According to r2SCAN0, O5 Rb3 Re1 [P2₁/c, #14] has a net moment of 0.00 μB per atom.
At the HSE06 hybrid DFT level, As4 Br2 Cl4 F7 K3 O1 [P1, #1] shows an energy of formation of -1.78 eV per atom.
At the r2SCAN meta-GGA level, N1 Tc2 [P6₃/mmc, #194] shows a net moment of 0.00 μB per atom.
At the r2SCAN+rVV10 level, Cu1 K1 S3 Th1 [Cmcm, #63] shows a density of 4.88 g/cm³, an energy above competing phases of -19 meV/atom and a cohesive energy of 5.12 eV/atom.
According to r2SCAN meta-GGA, Ba4 Bi2 O12 Pb1 Sb1 [R-3, #148] has a least plasma energy over polarisations of 2.14 eV, a ratio of the second-greatest to the greatest of the three principal plasma energies of 1, a share of sunlight that a flat surface absorbs of 78 %, a transmittance of daylight through a film 200 nm thick of 1 %, a plasmonic quality −ε1/ε2 at 555 nm of 0.00 and a reflectance at 555 nm of 28 %.
According to r2SCAN meta-GGA, KTlRe2O8 [I-4] has a net moment of 0.00 μB per atom.
According to DFT-LDA, the (001) surface of Ba3P [C2/m] has a work function of 2.73 eV.
At the r2SCAN+rVV10 level, Lu2 P1 Se1 [I4₁/amd, #141] shows an energy of formation of -1.91 eV per atom.
At the r2SCAN meta-GGA level, Al2GeO5 [C2/c] shows a bulk modulus of 236 GPa.
At the r2SCAN meta-GGA level, Ni1 O3 Rh1 [R-3, #148] shows an energy of formation of -0.96 eV per atom.
At the r2SCAN+rVV10 level, Al1 Ir1 Se3 [R3m, #160] shows a density of 6.86 g/cm³ and a cohesive energy of 4.51 eV/atom.
According to r2SCAN+rVV10, YSi3O [P-3m1] has a bulk modulus of 107 GPa.
At the r2SCAN+U level, γ-CoV2O6 [P-1] shows a density of 4.28 g/cm³ and an energy above competing phases of -2 meV/atom.
According to r2SCAN meta-GGA, Ag2 O4 Si1 Zn1 [Pc, #7] has an electrons' distance to the next band at their edge of 3.45 eV, a holes' least distance to the next band, among the states near their edge of 0.00 eV, a hole mass in the lightest direction of 2.34 mₑ, a hole mass in the heaviest direction of 12.62 mₑ, a distance from the holes' edge to the other spin's of 0.00 eV and a holes' distance to the next band at their edge of 0.05 eV.
At the r2SCAN, at 300 K with vibrations level, Be13 Li3 Pd2 [P-6m2, #187] shows a volume at 300 K with vibrations by r2SCAN of 9.82 Å³ per atom.
At the HSE06 hybrid DFT level, Ca3N2 [C2/m] (temperature: 300) shows a lattice thermal conductivity along c at 300 K by the Boltzmann equation in HSE06 of 2.29 W/(m K).
At the r2SCAN meta-GGA level, Au4 Cd3 Zn1 [P4/mmm, #123] shows a root-mean-square Fermi velocity of 14.02 10⁵ m/s, a plasma frequency along a of 8.25 eV, a plasma frequency along b of 8.25 eV and a plasma frequency along c of 8.54 eV.
According to HSE06 hybrid DFT, B2 O9 Sb4 [P2₁, #4] has a calculated least direct gap of 4.84 eV, a calculated band gap with spin-orbit coupling of 4.66 eV, a density of 3.17 g/cm³ and an energy above competing phases of 27 meV/atom.
According to r2SCAN meta-GGA, CdSb2O4 [P42/mbc] (temperature: 900, carriers: holes, doping: 19) has a mobility of holes at 900 K by AMSET along the second-best axis of 0.0 cm²/(V s), a share of polar phonons in the pure crystal's scattering of holes at 900 K of 98 %, a rate at which polar phonons scatter holes in the pure crystal at 900 K of 1262.6 per ps, a mobility with 10¹⁹ holes per cm³ at 900 K by AMSET of 0.0 cm²/(V s), a conductivity with 10¹⁹ holes per cm³ at 900 K by AMSET of 1 S/cm and a peak power factor with holes at 900 K by AMSET along the best axis of 2.8 μW/(cm K²).
At the r2SCAN+rVV10 level, Sb1 Se3 Si1 [R-3, #148] shows a volume of 26.4 Å³ per atom.
At the HSE06 hybrid DFT level, Mg2SnO4 [Cmmm] shows a calculated least direct gap of 5.14 eV.
At the r2SCANh level, π-SnS [P2₁3, #198] (spin-paired calculation) shows a calculated least direct gap of 2.05 eV and a density of 4.86 g/cm³. When SnS (cubic, P213) is measured, the optical gap is 1.51 eV (film, Cu-doped, chemical bath deposited). When SnS (orthorhombic, Pnma) is measured, the density is 5.08 g/cm³.
According to r2SCAN meta-GGA, N16 Sc15 Zn1 [Im-3m, #229] has a bulk modulus of 210 GPa.
At the Boltzmann equation in r2SCAN level, rhombohedral perovskite LaAlO₃ (temperature: 600) shows a mean lattice thermal conductivity in r2SCAN at 600 K of 5.5 W/(m K), a lattice thermal conductivity in its worst direction at 600 K by the Boltzmann equation in r2SCAN of 5.23 W/(m K), a ratio of the best direction's lattice thermal conductivity to the worst's at 600 K by the Boltzmann equation in r2SCAN of 1.17, a mean width of the phonons, as a share of their frequency, at 600 K by the Boltzmann equation in r2SCAN of 4.60 % and a share of the lattice thermal conductivity that is tunnelling between modes at 600 K by the Boltzmann equation in r2SCAN of 18.00 %.